L12 CuPt3
functional: optPBE-vdW
volume: 15 Å³ per atom